Calculated properties

compound  system  method  remark  result
hydroxylated monoclinic HfO2(-111), with 2.3 terminal OH and 2.3 bridging OH per nm²  O atom (in C6H18HfN3O3; bonded to H and O; donating an H bond to O) of the adsorbed product of the step O-Hf(NMe2)3* + O3 → O-Hf(NMe2)2(NMeCH2-OOOH)* (earlier: Hf(NMe2)4 binds at O-H and loses NMe2 as HNMe2), coverage 0.76 per nm²  r²SCAN+rVV10  the product may have lower forms  internuclear distance of the oxygen-hydrogen bond 0.99 angstrom; d(O–O) 1.40 angstrom; H···acceptor distance of the hydrogen bond donated to O 1.73 angstrom; height above the topmost non-hydrogen atom of the adsorbate-free surface 1.4 angstrom
α-cristobalite SiO2(101) surface with 4.9 single silanol groups per nm²  O atom (in Cl2HHfO2; bonded to H, O and Hf) of the adsorbed product of the step O-HfCl3* + H2O2 → O-HfCl2(OOH)* + HCl (earlier: HfCl4 binds at O-H and loses Cl as HCl), adsorbate coverage of 0.61 per nm²  r²SCAN+rVV10  the product may have lower forms  internuclear distance of the oxygen-hydrogen bond 0.97 angstrom; d(O–O) 1.48 angstrom; internuclear distance of the oxygen-hafnium bond 2.26 angstrom; height above the topmost non-hydrogen atom of the adsorbate-free surface 2.4 angstrom
amorphous InGaZnO4 with 6.9 OH groups/nm²  surface O atom (bonded to H, Ga and In; 0.3 Å below the surface's top heavy atom; one of 2 alike)  r²SCAN+rVV10  one small patch, and a learned potential made the glass; the surface is metastable, as it has a lower form  internuclear distance of the oxygen-hydrogen bond 0.96 angstrom; internuclear distance of the oxygen-gallium bond 1.95 angstrom; internuclear distance of the oxygen-indium bond 2.11 angstrom
hydroxylated (001) face of anatase-phase TiO2 bearing 4.7 terminal OH groups per square nanometer  surface O atom (bonded to H and Ti; accepting an H bond from O, donating an H bond to O; 0.1 Å below the surface's top heavy atom; O-Ti 1.84 Å; one of 3 alike)  r²SCAN+rVV10  the real surface's full reconstruction is left out  internuclear distance of the oxygen-hydrogen bond 0.97 angstrom; H···acceptor distance of the hydrogen bond donated to O 2.25 angstrom; H···A contact length of the accepted hydrogen bond (D = O) 1.60 angstrom
amorphous Ta2O5 with 4.7 OH groups/nm²  surface O atom (bonded to H and Ta; 0.3 Å below the surface's top heavy atom)  r²SCAN+rVV10  one small patch, and a learned potential made the glass; the surface is metastable, as it has a lower form  internuclear distance of the oxygen-hydrogen bond 0.96 angstrom; internuclear distance of the oxygen-tantalum bond 1.89 angstrom
pristine (0001) facet of α-phase Al2O3  surface O atom (bonded to H and 3 Al; 0.1 Å below the adsorbate-free surface's top heavy atom) beside reacted H2S (split into SH (on Al) and H (on O)), adsorbate coverage of 0.73 per nm²  r²SCAN+rVV10  other products may be lower  internuclear distance of the oxygen-hydrogen bond 0.97 angstrom; shortest O–Al bond length 1.89 angstrom; maximum O–Al bond length 2.06 angstrom
(2×1)-reconstructed Si(100) surface with one Si–OH and one Si–H per dimer, all Si–OH on the same side of the row  surface O atom (bonded to H, and to Al of the adsorbate; 0.4 Å below the adsorbate-free surface's top heavy atom) beside reacted AlMe3 (split into C2H7AlO (with OH from the slab, on O) and CH3 (on Si)), adsorbate coverage of 0.85 per nm²  r²SCAN+rVV10  other products may be lower  internuclear distance of the oxygen-hydrogen bond 0.96 angstrom; bond length between surface O and adsorbate Al 1.75 angstrom
hydroxylated bixbyite In2O3(111), with 3.4 bridging OH per nm²  surface O atom (bonded to H and In, and to Hf of the adsorbate; 0.8 Å above the adsorbate-free surface's top heavy atom) beside the adsorbed product of the step O-H* + HfCl4 → O-HfCl3* + HCl, coverage 0.56 per nm²  r²SCAN+rVV10  the product may have lower forms  internuclear distance of the oxygen-hydrogen bond 0.96 angstrom; internuclear distance of the oxygen-indium bond 2.17 angstrom; bond length between surface O and adsorbate Hf 2.13 angstrom